r2SCAN run on IrO2 [P42/mnm], interstitial C, most stable site, C takes a site of O and pushes that atom out, C next to 1 O, host O displaced off the lattice sites, C taken from diamond (remark: not checked against measurements) finished: heat of solution without zero-point correction = 3.93 eV
r2SCAN on r2SCAN+rVV10 geometries run on Ru(0001), with a full layer of H in fcc hollows, C atom (in a molecule with no bond to the surface; bonded to 2 H, C and Ga; one of 3 alike) of intact adsorbed GaEt3, coverage 0.99 per nm² finished: ground-state Bader charge of C = -0.36 e, Q_Bader of C (final state, incl. core-hole charge) = -1.15 e, core-hole-induced increase in the adsorbate's Bader electron count (overestimates CT) = 0.23
PBEsol on HSE06 geometries run on Ge, C-vacancy complex, at the measured lattice, charge -3, spin 1/2, about Cs symmetry, nucleus: Ge with 1 C at 1.99 Å and 3 Ge at 2.49 to 2.51 Å, 1.99 Å from the atom with the most spin, mean of 3 alike finished: spin density integrated over the atom's Voronoi cell = 0.003 electrons
rev-vdW-DF2 with HSE06 band edges run on ordered In0.25Al0.75As [P-43m], Sr incorporated on the Al sublattice, ordered alloy, chemical potentials referenced to the elemental phases (remark: not converged with the cell's size; not checked against measurements) finished: defect formation energy at mid-gap = 0.93 eV, equilibrium charge state for a mid-gap Fermi level = -1 e
HISS run on •Al≡N3 dangling bond with an added H, near the interface of Si3N4 on polar-face Al0.25Ga0.75N, 0.7 Å from interface 1 on the Al0.25Ga0.75N side, metal-face Al0.25Ga0.75N(0001) in contact with Si3N4 (remark: one site in one model; shallow levels aren't counted; a lower structure may be missing; a form with H as a separate proton is probably lower) finished: sole stable charge state within the Al0.25Ga0.75N band gap = 0.00 e
PBEsol on r2SCAN geometries run on Ni2Si [Pnma], vacancy-mediated migration of Nb, at a Ni lattice site with a paired Ni vacancy, cell axes ordered b < a < c (remark: not checked against measurements) finished: impurity–vacancy binding energy (positive if attractive) = 0.29 eV
r2SCAN run on amorphous In-Zn oxide (In:Zn = 2:1), O atom (bonded to 2 In and 1 Zn; to 3 In and 1 Zn without the defect; 3.01 Å from the defect) at an O vacancy (charge 0; the missing O was bonded to 3 In; nearest metals In at 1.3 Å, In at 1.7 Å, In at 3.4 Å, Zn at 3.5 Å and In at 3.5 Å) (remark: such values missed their lab check; a learned potential made the glass; the structure isn't a minimum in HSE06; it may ionize in a larger cell; includes a lasting rearrangement of the glass) finished: electric quadrupole coupling constant C_Q of the O-17 nucleus = 2.48 MHz, asymmetry parameter η of the electric field gradient tensor = 0.48
PBEsol run on (0001)-oriented α-Al2O3 with a hydroxylated surface (15.3 bridging OH sites/nm²), band of the Al-O stretch of OH bonded to two Al (mixed with the Al-O stretch of OH bonded to two Al and Ru; one mode per cell) at the reacting site after the step O-H* + Ru(EtCp)2 → O-Ru(EtCp)* + EtCpH, slab model with a cell area of 1.4 nm² (remark: not checked against measurements; the product may have lower forms; less sure, as it couples to atoms that were held; rough, from few k-points) finished: IR intensity per cell summed over both in-plane directions = 4.8 km/mol
r2SCAN on r2SCAN+rVV10 geometries run on m-Hf0.5Zr0.5O2 (111) slab in vacuum (P21/c, 6 cation layers), layer-ordered Hf/Zr, no adsorbates, 2 Gd on Hf sites with 1 O vacancy per 49 Å² cell, dopants in the middle layers (remark: not checked against measurements) finished: solution energy relative to bixbyite Gd2O3 and monoclinic HfO2 = 0.671 eV per Gd, doping-induced change in vacuum-level offset (absolute value) = 0.25 eV
LC-ωPBE-D3(BJ)/SMD//B3LYP-D4 run on the aqueous cleavage of the Al-O bond of Al(OH)F(H2O)-OAl(OH)2(H2O) (a cluster model of Al2O3) by HF, 3 further explicit waters, etchant at 1 mol/L, a path on which the metal first binds the new group (remark: this method missed its lab check; the metal has fewer neighbors than in many solids, so may react far more easily than its film; the metal may hold too few waters; ωB97M-V's barriers on metals are below measured ones; forms with a further bridge, which can be much lower, were left out) finished: overall free-energy barrier ΔG‡ (25 °C, largest climb from the reactants or any earlier minimum) = 51.2 kJ/mol, lg(k/s⁻¹) per bond from Eyring theory at 25 °C and c(etchant) = 1 mol/L = 3.8
ωB97X-D3(BJ) run on transition state of the gas-phase addition Ta((CH3)3CN)(N(CH3)2)3 + Si2H6 → Ta(SiH3NC(CH3)3)(N(CH3)2)3(SiH3), via the spin-singlet route finished: Ta-H Mayer bond index for the longer of the additional bonds between the reactant fragments = 0.23, sum of Hirshfeld atomic charges Σq over the fragment from reactant 1 = 0.21 e
HISS run on wurtzite GaN [P63mc], Al on Ga's site next to a vacancy of N, net spin 1 μB at charge +2 and 0 μB at charge +1 (remark: one charge is never the lowest (negative U); the pair isn't bound at some charges; such values missed their lab check) finished: PL band width W(0 K) for electron capture by the +2 state = 0.44 eV
r2SCAN run on CW [P-6m2], freestanding nanowire (growth direction [10-10], diameter 1.49 nm), 84 atoms per unit cell, composition W42C42 finished: proportion of bulk bonds up to 2.64 Å long missing from the unrelaxed as-cut structure = 15 %, fraction of undercoordinated atoms in the ideal bulk-cut structure = 45 %
HISS run on SiO2 on Si0.75Ge0.25(110) strained to Si, Si dangling bond (backed by three Si, a centre of the Pb family) with P in place of the Si near the interface, 0.8 Å into the Si0.75Ge0.25 from interface 2 (remark: one site in one model; shallow levels aren't counted) finished: sole stable charge state within the Si0.75Ge0.25 band gap = 0.00 e
HSE06 ΔSCF on r2SCAN+rVV10 geometries run on clean (10-10) surface of wurtzite ZnO, surface Zn atom (bonded to 2 O, and to 2 F of the adsorbate; 0.2 Å above the adsorbate-free surface's top heavy atom) beside intact adsorbed MoF6, surface coverage 0.75 nm⁻² (remark: its lab check passed, but had no case like this; its calibration, in a metal, may not carry over; at best metastable, as a reacted form is lower; a bond of the surface opens) finished: Zn 2p3/2 BE (vs. E_vac of the adsorbate-free surface, one-point calibration to experiment) = 1027.27 eV
r2SCAN ΔSCF on HSE06 geometries run on bilayer of a-HfO2 on top of a-InGaZnO4, O atom (bonded to 1 Ga at 1.84 Å and 2 In at 2.11 to 2.26 Å; 1.5 Å from the defect's centre; 5.0 Å into the amorphous InGaZnO4 from the interface) at interstitial H (charge +1; 4.0 Å into the amorphous InGaZnO4 from the interface) in a stack (remark: atoms' shifts narrowly missed their lab check; one small model of the interface) finished: O 1s chemical shift from the average binding energy in the bulk-like region of the amorphous InGaZnO4 in the absence of the defect = 0.23 eV
BEEF-vdW on rev-vdW-DF2 geometries run on bare (100)-oriented MgO surface, ordered monolayer of the phosphonic acid C10H6F17O3P (R-PO(OH)2 → RPO3H* + H*, R = 1H,1H,2H,2H-perfluorodecyl, H* on a surface anion), 2-molecule cell, 3.79 molecules/nm² (remark: this kind of calculation missed its lab check; such changes were mostly too negative; protons moved, so the layer isn't quite the equation's product; the molecules pull a cation off the surface, and may etch it) finished: coating-induced work function change Δφ from the vacuum level shift under flat-band conditions = 1.69 eV
r2SCAN run on Pca2₁ Hf0.5Zr0.5O2 with 12.5% Gd on cation sites and 6.25% F on anion sites, relaxed lattice parameters and positions (zero stress), one Hf14Zr14Gd4O60F4 SQS, no configurational averaging (remark: not checked against measurements) finished: cell length a = 5.306 Å, lattice parameter b = 5.103 Å, c = 5.144 Å
HSE06 on r2SCAN geometries run on amorphous Ga2O3, O atom (bonded to 3 Ga; 3.04 Å from the defect) at an O vacancy (charge 0; the missing O was bonded to 2 Ga; nearest metals Ga at 1.4 Å, Ga at 1.6 Å, Ga at 2.7 Å, Ga at 3.6 Å and Ga at 3.6 Å) (remark: such values missed their lab check; a learned potential made the glass) finished: electric quadrupole coupling constant C_Q of the O-17 nucleus = 6.66 MHz
PBEsol run on bare Ir(111), band of the antisymmetric C-H stretch of CH3 bonded to N (2 modes per cell) at the reacting site before the step NMe2* + H* → HNMe2 (earlier: HNMe2 dissociates at a bond to H), 1.0 nm² cell (remark: such values missed their lab check in r2SCAN+rVV10) finished: harmonic band position averaged over modes with intensities as weights = 3000 cm⁻¹
r2SCAN+rVV10 run on InF3(01-12) slab, ligand transfer F* + SnCl4 → Cl* + SnFCl3, which hands Cl to a top In atom (originally bonded to 6 F), in-plane supercell area: 1.17 nm2 (remark: not checked against measurements) finished: ΔE_ads before reaction (negative if bound) = -1.65 eV, reaction energy ΔE = E(separated products) − E(separated reactants) = 0.01 eV, E(adsorbed products) − E(separated reactants) = -0.52 eV, desorption energy of the product molecule = 0.53 eV
HSE06 on r2SCAN geometries run on amorphous In-Ga oxide (In:Ga = 2:1), O atom (bonded to 2 In and 1 Ga; 3.67 Å from the defect) at an O vacancy (charge +2; the missing O was bonded to 2 In and 2 Ga; nearest metals In at 2.1 Å, Ga at 2.2 Å, In at 2.2 Å, Ga at 2.5 Å and Ga at 3.7 Å) (remark: such values missed their lab check; a learned potential made the glass) finished: electric quadrupole coupling constant C_Q of the O-17 nucleus = 5.29 MHz
r2SCAN+rVV10 run on a (110) superlattice of perovskite SrTiO3 and SrHfO3, 1 and 3 cation planes in turn, stress-free, space group P21 (remark: not checked against measurements) finished: maximum displacement of oxygen atoms from their ideal sites = 0.43 Å
r2SCAN ΔSCF on r2SCAN+rVV10 geometries run on bare TiN(100), I atom (in I3Si; bonded to Si, and to Ti of the surface; one of 2 alike) of reacted SiI4 (split into I3Si (on Ti) and I (on Ti)), coverage 0.86 per nm² (remark: its lab check passed, but had no case like this; other products may be lower) finished: I 3d5/2 binding energy (referenced to the Fermi level, calibrated to one measured line) = 620.26 eV